Calculated properties

formula, system, theory, remark, result
bcc W(110)/melt-quenched TiN/bcc W(110) junction with a TiN thickness of about 10 Å, "min. energy over 3 small samples, stack read from bottom to top, orientation relationship: close-packed rows parallel", DFT-r2SCAN, this method missed its lab check; a learned potential made the glass; the film is partly ordered, "unrelaxed work of separation at the weakest rigid cut 5.02 J/m2; relaxed work of separation at the weakest rigid cut 3.13 J/m2; rigid work of separation between the lower W and the TiN 7.47 J/m2; W_sep (rigid), TiN to upper W 5.58 J/m2"
the gas-phase reaction MoOBr3 → MoBr3 + O, -, CCSD(T)//PBE0-D3(BJ), not checked against measurements, bond-breaking enthalpy at 298 K 592.0 kJ/mol
α-cristobalite SiO2(101) with 4.9 single silanols per nm², "reaction O-MoCl4* + GeH4 → O-MoHCl3* + GeH3Cl (ligand swap with a co-reactant; following O-H* + MoCl5 → O-MoCl4* + HCl; the grafted Mo is bonded to one O of the surface), 1.63 nm² cell", r2SCAN+rVV10, -, "zero-point vibrational energy (ZPVE) correction to the barrier height, measured from the adsorbed state 0.00 eV; ZPE(TS) − ZPE(separated reactants) 0.05 eV; zero-point energy correction to the adsorption energy before reaction 0.05 eV; zero-point correction to ΔE_rxn, from the separated reactants to the separated products 0.03 eV"
interstitial Na in organosilicate glass (SiCOH) with CH2 making up a quarter of the inter-silicon bridges, "in the 0 charge state, mean over the most stable site of each cell", DD-PBE0 on r2SCAN geometries, not checked against measurements; the glass is a bond-switching model; charge or spin leaves the guest in some cells; an electronic state is unsure, solution energy (atomic Na reference) 0.20 eV
bixbyite indium oxide, "iron dopant on an indium site (FeIn), charge +1, spin 2, on the In site with 6 O at a mean 2.19 Å, about C2 symmetry, nucleus: Fe with 6 O at 1.87 to 2.15 Å, part of the defect and with the most spin", PBEsol on HSE06 geometries, -, spin density integrated over the atom's Voronoi cell 3.281 electrons
gas-phase oxidative addition of H2O to Ru(CO)3 to form RuH(OH)(CO)3, -, ωB97X-D3(BJ), -, molar activation entropy from infinitely separated reactants along the singlet reaction path at 1 bar and 298 K -151.2 J/(mol K); ΔZPVE from the separated reactants to the singlet TS -0.4 kJ/mol
gaseous PtS2, name: platinum disulfide, PBE0-D3(BJ)//ωB97X-D3(BJ), -, singlet-to-triplet electronic energy change 0.55 eV
gaseous tBu, name: tert-butyl radical, PBE0-D3(BJ)//ωB97X-D3(BJ), -, first adiabatic ionization energy 6.75 eV